{"formula": "HfF4(-111)", "case": "reaction Hf* + 4 F* + 2 Si(CH3)3(OCH3)(g) → Hf vacancy + HfF2(OCH3)2(g) + 2 SiF(CH3)3(g) at a top Hf atom (originally bonded to 6 F), 1.78 nm² cell", "xc": "rev-vdW-DF2//r2SCAN+rVV10", "remark": "r2SCAN+rVV10 missed its lab check on which materials etch", "overall energy of reaction per atom etched [eV]": 2.09}
{"formula": "bare buckled-dimer Si(100)-p(2×2) + H (8.5 nm⁻²)", "case": "recoil ejection of H from the surface, H knocked outward at 0° to the surface normal, no atom higher, 1 H-Si bond to the substrate, 1.18 nm² supercell at 0 K", "xc": "r2SCAN molecular dynamics", "remark": "this method missed its lab check on differences between elements' cohesive energies; from the kinematics of one elastic head-on hit from behind, so not a sputtering threshold", "minimum incident He ion energy to reach the recoil threshold [eV]": 5.61, "minimum incident Ne ion energy to reach the recoil threshold [eV]": 19.9, "minimum incident Ar ion energy to reach the recoil threshold [eV]": 37.5, "minimum incident Kr ion energy to reach the recoil threshold [eV]": 76.7, "minimum incident Xe ion energy to reach the recoil threshold [eV]": 119, "threshold incident electron energy E_th for knock-on ejection [keV]": 1.66}
{"formula": "β-Si3N4(0001) with mixed NH2 (6.0 per nm²) and NH (6.0 per nm²) termination", "case": "reaction N-H* + SiHCl3 → N-SiHCl2* + HCl (first ligand exchange), surface cell area 1.50 nm²", "xc": "RPBE//r2SCAN+rVV10", "remark": "r2SCAN+rVV10 missed its lab check on barriers; a lower path may exist", "E_a (relative to the adsorbed state) [eV]": 0.35, "overall energy barrier including desorption (largest rise from any state to a later one) [eV]": 0.75}
{"formula": "monoclinic HfO2(010) between Mo(110) electrodes with 5.6 more O per nm²", "case": "O atom (bonded to 4 Hf at 2.15 to 2.33 Å; 2.4 Å from the defect's centre; 4.1 Å into the monoclinic HfO2(010) from the electrode's outer plane) at H on O's site (1.8 Å into the monoclinic HfO2(010) from the electrode's outer plane) in a stack", "xc": "PBEsol ΔSCF on r2SCAN geometries", "remark": "atoms' shifts narrowly missed their lab check; one small model of the interface", "O 1s BE shift vs. the same atom without the defect [eV]": 0.16, "initial-state O 1s binding energy shift relative to the same atom in the defect-free structure [eV]": 0.29, "final-state relaxation contribution to the O 1s BE shift vs. the same atom with no defect [eV]": -0.13}
{"formula": "α-Al2O3", "sg": "#167", "case": "gold substitutional on aluminum, M_tot = 2 μ_B at q = 0, M_tot = 1 μ_B at q = -1", "xc": "HISS", "remark": "such barriers missed their lab check, and real ones can be far lower", "Marcus barrier for conduction-band electron capture by the 0 charge state [eV]": 2.27, "classical barrier to hole trapping by the defect in charge state -1, from configuration-coordinate curves [eV]": 1.66, "Marcus barrier height for hole trapping at the defect with charge -1 [eV]": 1.19}
{"formula": "ALD surface step H2O* + F* → HF* + OH* on Ir(211) with 12.8 nm⁻² of preadsorbed F", "case": "1.09 nm² surface supercell", "xc": "rev-vdW-DF2", "remark": "this method missed its lab check on clean surfaces' barriers; the layer rearranges into a higher form than its reference, and a lower one may exist; an adsorbed state may be short-lived", "activation barrier for the back reaction starting from separately adsorbed products [eV]": 0.03}
{"formula": "wurtzite GaN", "sg": "#186", "case": "complex formed by a nitrogen monovacancy and a manganese substitutional on gallium, charge -1, spin 2, about C1 symmetry, nucleus: N with 4 Ga at 1.94 to 1.95 Å, 4.31 Å from the atom with the most spin", "xc": "HSE", "remark": "may be spin-contaminated", "p-orbital spin population in the atom's PAW sphere [electrons]": -0.018}
{"formula": "rock-salt MgO", "case": "niobium substitutional on magnesium, charge +1, spin 1, about D4h symmetry, nucleus: Nb with 6 O at 2.11 to 2.18 Å, part of the defect and with the most spin", "xc": "PBEsol on HSE06 geometries", "remark": "not checked against measurements", "⁹³Nb NQCC [MHz]": 55.6}
{"formula": "bare TiN(100)", "case": "C atom (in C4H10N; bonded to 2 H, N and C; one of 2 alike) of the adsorbed product of the step SiH2(NEt2)2 → SiH2(NEt2)* + NEt2*, coverage 0.86 per nm²", "xc": "RPBE ΔSCF on r2SCAN+rVV10 geometries", "remark": "not checked against measurements; the program warned about the relaxation's electronic state; the product may have lower forms; the hole is probably overscreened in this small cell", "core-level C 1s binding-energy shift (relative to C bonded to 2 H, N and C in gaseous SiH2(NEt2)2, after adding the adsorbate-free surface's work function) [eV]": -2.21}
{"formula": "H2O* → OH* + H* on acac-precovered Mo(110) (2.3 acac/nm²)", "case": "1.75 nm² cell, acac: acetylacetonate", "xc": "r2SCAN+rVV10//rev-vdW-DF2", "remark": "the same calculation in rev-vdW-DF2 missed its lab check on clean surfaces' barriers; the layer has a lower arrangement that the search missed; the barrier may be too high, as the path starts above the reactants' lowest state; the clean surface's cell may differ in width", "transition-state energy relative to that on the clean surface, both referenced to the gas phase [eV]": 0.07}
{"formula": "H3O⁺-mediated Ge–O bond hydrolysis in Ge(OGeH3)(OH)2–OGeH3 (GeO2 cluster model) in aqueous solution", "case": "3 additional explicit water molecules, 1 M etchant, associative mechanism", "xc": "LC-ωPBE-D3(BJ)/SMD//B3LYP-D4", "remark": "this method missed its lab check; the change with temperature is unreliable; probably too high, as the hydronium must stay beside the bond", "log₁₀(k_TST/s⁻¹) per bond (80 °C, [etchant] = 1 M)": 3.3, "log₁₀(k_TST/s⁻¹) per bond (160 °C, [etchant] = 1 M)": 3.0}
{"formula": "alpha-quartz SiO2", "sg": "P3221", "case": "P on Si's site next to interstitial H, net spin 1 μB at charge -1 and 0 μB at charge -2, in a metastable form at charge -1", "xc": "HSE", "remark": "one charge is never the lowest (negative U); the pair isn't bound at some charges; such values missed their lab check", "emission FWHM at 0 K for electron capture in charge state -1 [eV]": 0.65, "PL band width W(0 K) for hole capture by the -2 state [eV]": 0.60}
{"formula": "zinc-blende ZnSe", "case": "titanium substitutional on zinc, charge-state-specific ground-state geometry", "xc": "HSE", "remark": "not checked against measurements", "ΔV_rel (q = +2, E_F = E_V) [Å3]": 14.3, "relaxation volume in charge state +2 with the Fermi level at the conduction band minimum [Å3]": 37.5, "sensitivity of the defect formation energy to biaxial tensile strain in the (001) plane, charge state +2, electron chemical potential at the VBM [meV/%]": -47, "dE_f/dε (uniaxial stress ∥ [110], tensile ε > 0, q = +2, E_F = E_VBM) [meV/%]": -24}
{"formula": "wurtzite Al0.86B0.14N(0001) film sandwiched between two W(111) electrodes under short-circuit boundary conditions", "case": "8-cation-plane alloy film, zigzag-chain minority-cation order, W (bcc) strained to match, abrupt contacts, single-domain state", "xc": "RPBE on r2SCAN+rVV10 geometries", "remark": "the same calculation in HSE06 missed its lab check", "n-type SBH (polarization away from the interface) [eV]": 2.61, "electron barrier Φ_e at the interface with positive bound polarization charge [eV]": 1.98, "hole barrier height for polarization directed away from the interface [eV]": 1.87, "φ_Bp at the interface where P points from the film into the electrode [eV]": 2.50}
{"formula": "4H-SiC", "sg": "P63mc", "case": "Al on C's site, on the quasi-cubic site of C, net spin 0 μB at charge +5 and 1 μB at charge +4", "xc": "DD-r2SCAN", "remark": "it has rearranged away from the named sites; an unsure charge correction", "transition level ε(+5/+4) measured from the VBM [eV]": 0.12, "transition level ε(+5/+4) measured down from the CBM [eV]": 3.38}
{"formula": "a-In-Zn-O (cation ratio In:Zn = 2:1)", "case": "O atom (bonded to 3 In and 1 Zn; 3.02 Å from the defect) at an O vacancy (charge +2; the missing O was bonded to 3 In and 1 Zn; nearest metals In at 2.3 Å, In at 2.5 Å, In at 2.6 Å, In at 2.8 Å and Zn at 2.9 Å)", "xc": "LAK on r2SCAN geometries", "remark": "such values missed their lab check; a learned potential made the glass; includes a lasting rearrangement of the glass", "oxygen-17 quadrupolar coupling C_Q [MHz]": -1.28}
{"formula": "the reaction Cu(hfac)2(g) + 8 HCHO(g) → Cu(s) + 3 C2H2(g) + 12 CO(g) + 12 HF(g)", "case": "hfac: hexafluoroacetylacetonate", "xc": "ωB97M-V with measured sublimation enthalpies", "remark": "this method missed its lab check", "298 K reaction enthalpy [eV]": 2.36}
{"formula": "Sb_Si in the outermost plane of the mixed Si/Ti-terminated C54-TiSi2(131) surface", "case": "shortest axis a, longest axis c", "xc": "rev-vdW-DF2", "signed vertical distance of Sb above the clean slab's top atoms [Å]": 0.59, "deviation of the antimony atom from the regular lattice position [Å]": 0.59, "minimum Sb–Ti interatomic distance [Å]": 2.72, "minimum Sb–Si interatomic distance [Å]": 2.84, "net charge on antimony (Bader partitioning) [e]": -0.59, "Δr_max (host atoms) [Å]": 0.22}
{"formula": "dissociation of adsorbed (CH3)2NNH2 into adsorbed CH3N(CH2)NH2 and H on CH2CHCHCH2-precovered Ru(0001) (2.0 CH2CHCHCH2 per nm²)", "case": "1.02 nm² surface supercell", "xc": "rev-vdW-DF2", "remark": "this method missed its lab check on clean surfaces' barriers; any barrier to entering the layer is left out", "E_a,app (from the gas-phase reactant) [eV]": -0.62}
{"formula": "monoclinic HfO2", "sg": "P21/c", "case": "Sc on Hf's site, charge +1, spin 1, about C1 symmetry, nucleus: O with 2 Hf at 2.16 to 2.27 Å and 1 Sc at 2.19 Å, 2.72 Å from the atom with the most spin", "xc": "r2SCAN on HSE06 geometries", "remark": "a lower, rearranged state exists; in a test radical the isotropic part was over 25% off the all-electron value", "isotropic part of the ¹⁷O hyperfine tensor [MHz]": -44.5, "¹⁷O anisotropic hfi parameter (A∥ − a)/2 [MHz]": -47.7}
{"formula": "otherwise adsorbate-free InN(10-10) surface", "case": "reaction H2(g) + CH3* → H* + CH4(g) (exchange with a surface group; the molecule's H atom bonds to the surface group's C atom, and the rest of the molecule stays on the surface) at a surface In atom, adjacent N-H group, surface supercell of 1.61 nm²", "xc": "r2SCAN+rVV10", "remark": "not checked against measurements", "adsorption energy before reaction, E(adsorbed) − E(separated) [eV]": -0.16, "reaction energy from separated reactants to separated products [eV]": 0.10, "pre-desorption reaction energy, from separated reactants to adsorbed products [eV]": -0.25, "energy of desorption of the gaseous product [eV]": 0.35}
{"formula": "gas-phase ligand exchange Rh(hfac)(CO)2 + SiH2I2 → RhI(CO)2 + SiH2IOC(CF3)(CHC(CF3)(O))", "case": "hfac: hexafluoroacetylacetonate", "xc": "transition-state theory with Eckart tunneling on PW6B95-D3(BJ)//ωB97X-D3(BJ)", "remark": "not checked against measurements", "log10(k_∞/cm³ molecule⁻¹ s⁻¹) at 100 °C": -24.9, "log10(k_∞/cm³ molecule⁻¹ s⁻¹) at 200 °C": -23.1, "log10(k_∞/cm³ molecule⁻¹ s⁻¹) at 300 °C": -21.8, "log10(k_∞/cm³ molecule⁻¹ s⁻¹) at 400 °C": -21.0}
{"formula": "V_C near the interface in SiO2/4H-SiC model 3, with SiO2 on both polar faces", "case": "0.7 Å into 4H-SiC from interface 2 (C face, (000-1), 4H-SiC/SiO2), site bonded to 4 Si", "xc": "HSE", "remark": "one site in one model; one charge is only metastable; the defect moves or rebonds away from this site; includes a wider rearrangement of the stack; this method missed its lab check", "ε(+1/0) − E_VBM, 4H-SiC [eV]": -0.74, "E_CBM − ε(+1/0) in 4H-SiC [eV]": 3.87, "thermodynamic charge-state transition energy (+1/0) measured from the valence band top of amorphous SiO2 [eV]": 1.91, "E_CBM(a-SiO2) − ε(+1/0) [eV]": 5.56, "ε(0/-1) − E_VBM, 4H-SiC [eV]": 5.33, "E_CBM − ε(0/-1) in 4H-SiC [eV]": -2.19}
{"formula": "hafnon (HfSiO4)", "case": "complex formed by an yttrium substitutional on hafnium and a boron substitutional on silicon, charge-state-specific ground-state geometry", "xc": "r²SCAN", "remark": "the pair may not be bound; not checked against measurements", "ΔV_rel (q = -2, E_F = E_V) [Å3]": 3.4, "relaxation volume in charge state -2 with the Fermi level at the conduction band minimum [Å3]": -4.5, "sensitivity of the defect formation energy to biaxial tensile strain in the (001) plane, charge state -2, electron chemical potential at the VBM [meV/%]": -101, "strain derivative of the defect formation energy for uniaxial stress along [100] (tensile strain positive), charge state -2, E_F at the VBM, minimum over defect orientations [meV/%]": -49, "max ∂E_form/∂ε for [100] uniaxial stress, tension positive, maximum taken over orientations, charge state q = -2, ε_F = VBM [meV/%]": -47}